At the DFT-r2SCAN level, TlMnRhSe3 (R3m) shows a net magnetization after relaxing the spin orientations of 0.00 T and a net moment per magnetic atom from an unconstrained noncollinear calculation of 0.00 Bohr magnetons. According to r2SCAN+U, ZnMn3O4 (P-43m) has a net magnetization after relaxing the spin orientations of 0.00 T and a net moment per magnetic atom from an unconstrained noncollinear calculation of 0.00 Bohr magnetons. According to r2SCAN+U, CsCrF4 (P-62m) has a net magnetization after relaxing the spin orientations of 0.00 T and an E_FM − E_min (minimum over collinear and non-collinear orders) of 18 meV per magnetic atom. According to DFT-r2SCAN, KMn2ScS4 (P-3m1) has a net magnetization after relaxing the spin orientations of 0.00 T and a net moment per magnetic atom from an unconstrained noncollinear calculation of 0.00 Bohr magnetons. According to DFT-r2SCAN, SrMnO2 (P63mc) has a net magnetization after relaxing the spin orientations of 0.00 T and a net moment per magnetic atom from an unconstrained noncollinear calculation of 0.00 Bohr magnetons. According to DFT-r2SCAN, NaMnInS3 (P63mc) has a net magnetization after relaxing the spin orientations of 0.00 T and a net moment per magnetic atom from an unconstrained noncollinear calculation of 0.00 Bohr magnetons. According to r2SCAN+U, MgMnTc2O6 (R3) has a net magnetization after relaxing the spin orientations of 0.17 T and an E_FM − E_min (minimum over collinear and non-collinear orders) of 137 meV per magnetic atom. At the r2SCAN+U level, beta-MnO2 shows a net magnetization after relaxing the spin orientations of 0.00 T and a net moment per magnetic atom from an unconstrained noncollinear calculation of 0.00 Bohr magnetons. At the DFT-r2SCAN level, MgCdFe2S5 (P3m1) shows a net magnetization after relaxing the spin orientations of 0.00 T and a net moment per magnetic atom from an unconstrained noncollinear calculation of 0.00 Bohr magnetons. At the r2SCAN+U+rVV10 level, MnNbI4 (P-3m1) shows a net magnetization after relaxing the spin orientations of 0.29 T and a net moment per magnetic atom from an unconstrained noncollinear calculation of 2.49 Bohr magnetons. At the DFT-r2SCAN level, Mn2FeGe (P4/mmm) shows a net magnetization after relaxing the spin orientations of 1.06 T and an E_FM − E_min (minimum over collinear and non-collinear orders) of 68 meV per magnetic atom. According to r2SCAN+U, Na4Mn3Si2O9 (P-62m) has a net magnetization after relaxing the spin orientations of 0.00 T and an E_FM − E_min (minimum over collinear and non-collinear orders) of 114 meV per magnetic atom.